First-principles data

At the GGA-PBEsol level, nickel atom replacing rhodium at the Σ3 [1-10](112) symmetric tilt grain boundary in RhAl of CsCl type (one solute atom per 0.87 nm²) (remark: not checked against measurements) shows a Rice-Wang change in the work of separation per solute atom (negative if embrittling) (solute at its most stable site on either fracture surface) of -0.25 eV.
At the harmonic transition-state theory on RPBE//rev-vdW-DF2 level, the surface reaction MoOCl4* → MoCl4* + O* on silicon-terminated tetragonal MoSi2(112) precovered with 3.2 N(CH3)2/nm² (1.24 nm² cell) (remark: only an estimate, as no saddle converged; may be too fast, as any rise to the separated fragments isn't counted) shows a log10 of the forward rate constant in s⁻¹ (200 °C) of 7.2, a log10 of the forward rate constant in s⁻¹ (300 °C) of 8.1, a log10 of the forward rate constant in s⁻¹ (400 °C) of 8.7 and a log10 of the reaction probability per collision from the gas (300 °C, if the layer doesn't block it) of -7.4.
According to r2SCAN+rVV10, a free-standing (101) film of 6 cation layers cut from tetragonal (P42/nmc) Hf0.5Zr0.5O2 (indexed on a 3.6 × 3.6 × 5.2 Å cell, Hf and Zr in alternate planes, bare, doped with 1 Ba for Hf and 1 O vacancy per 45 Å² cell, dopants in the middle layers) (remark: not checked against measurements; includes the doped film's leaving its phase) has a mean effective coordination number of Ba of 8.1, a mean bond length of Ba of 2.607 Å, a mean Bader charge of Ba of 1.54 e, a shortest distance from Ba to O vacancy of 1.88 Å and a mean change in the bond vectors far from the dopants of 0.49 Å.
According to r²SCAN, a Ga atom (bonded to 4 O; 2.84 Å from the defect) at interstitial H (charge -1; as H on metal; nearest metals Ga at 1.5 Å, Ga at 2.5 Å, Ga at 2.8 Å, Ga at 3.0 Å and Ga at 3.2 Å) in amorphous-phase Ga2O3 (remark: not checked against measurements; a learned potential made the glass; usually not the lowest form at this charge; includes a lasting rearrangement of the glass; without the cell's charged background, about 0.2 eV higher per unit of positive charge; with the core hole its sign may differ) has an initial-state Ga 1s binding-energy shift (relative to its element's mean in the defect-free film) of 0.23 eV and an initial-state Ga 1s binding-energy shift (relative to the same atom without the defect) of -0.13 eV.
According to r²SCAN, one O atom captured by the N monovacancy in orthorhombic MoN (molybdenum mononitride) in Pnma, orthorhombic (O next to 6 Mo and 3 N) (remark: rough, from a coarse k-mesh) has a relaxation volume of 2.0 Å³.
According to DD-PBE0 on HSE06 geometries, a defect pair of Mg on the B site and a N antisite on the B site in h-boron nitride (at the measured lattice, charge +2, spin 1/2, about C1 symmetry, nucleus: N with 3 B at 1.44 to 1.46 Å, 2.41 Å from the atom with the most spin) has an isotropic ¹⁴N hyperfine coupling a of 7.45 MHz, an axial ¹⁴N hyperfine coupling b (A∥ = a + 2b) of 2.83 MHz, a quadrupole coupling eQVzz/h of ¹⁴N of 0.32 MHz and a net spin on the atom (in its Voronoi cell) of 0.047 electrons.
According to transition-state theory on r2SCAN+rVV10, the reaction Si-Si + H2S → Si-SH + H-Si of one molecule with one Si-Si bond in hydrogenated amorphous silicon, with 10% H (modelled as H12Si108) (at one 2.45 Å bond picked for a low product, with the attacked Si bonded to 1 H and 3 Si, and the leaving Si to 4 Si at angles of 109°, 119° and 122° to the bond) (remark: not checked against measurements; a learned potential made the glass; other bonds change too; some cells of the glass have a lower form; no tunnelling or back reaction) has a log10 of the rate per bond in s⁻¹ (in equilibrium with the gas at 1 bar, 400 °C) of -3.4 and a log10 of the rate per bond in s⁻¹ (in equilibrium with the gas at 1 bar, 900 °C) of 0.7.
According to r2SCAN + one-dimensional multiphonon theory with HSE06 coupling, C on the O site in alpha-alumina (net spin 1 μB at charge -1 and 0 μB at charge -2, in a metastable form at charge -1) (remark: from an extrapolated curve; other routes probably dominate; such values missed their lab check badly, and real capture can be far faster) has a direct multiphonon capture cross-section at 300 K (hole capture at charge -2) of 2.5e-21 cm².
According to r²SCAN, a defect pair of N on the O site and Ti on the Hf site in zircon-type hafnium silicate (charge -1) (remark: such values missed their lab check) has an initial-state O 1s binding-energy shift from the perfect crystal (one atom 2.2 Å from the defect's centre) of -0.41 eV, an initial-state O 1s binding-energy shift from the perfect crystal (mean over 2 atoms 2.4 Å from the defect's centre, the lower in value of 2 sorts there) of -0.46 eV, an initial-state O 1s binding-energy shift from the perfect crystal (mean over 2 atoms 2.4 Å from the defect's centre, the higher in value of 2 sorts there) of -0.38 eV, an initial-state Si 2p binding-energy shift from the perfect crystal (one atom 2.5 Å from the defect's centre) of -0.63 eV, an initial-state O 1s binding-energy shift from the perfect crystal (one atom 3.1 Å from the defect's centre) of -0.79 eV and an initial-state O 1s binding-energy shift from the perfect crystal (one atom 3.2 Å from the defect's centre) of -0.76 eV.
According to r2SCAN on HSE06 geometries, Tc on the Ge site in argutite (germanium dioxide) (charge +2, spin 1/2, about D2h symmetry, nucleus: O with 3 Ge at 1.89 to 1.90 Å, 3.44 Å from the atom with the most spin, mean of 4 alike) has a quadrupole coupling eQVzz/h of ¹⁷O of 8.07 MHz and a net spin on the atom (in its Voronoi cell) of 0.010 electrons.
At the r2SCAN on HSE06 geometries level, N on C's site next to a vacancy of C in C in Fd-3m (charge 0, spin 1/2, about Cs symmetry, nucleus: C with 3 C at 1.49 to 1.51 Å, 2.68 Å from the atom with the most spin) (remark: may be spin-contaminated; in a test radical the isotropic part was over 25% off the all-electron value) shows an isotropic ¹³C hyperfine coupling a of -214 MHz and an axial ¹³C hyperfine coupling b (A∥ = a + 2b) of -55.6 MHz.
According to optB88-vdW//rev-vdW-DF2, Ni(cyclo[C(CHCH3)CHCHCHCH])(EtCp) adsorbed on Ni/Si-terminated NiSi(111) precovered with 1.3 (EtCp) per nm² (1.54 nm² cell) (remark: the same calculation in rev-vdW-DF2 missed its lab check on clean surfaces) has a formation energy (against Ni(s), CH4(g) and H2(g)) of 12.32 eV.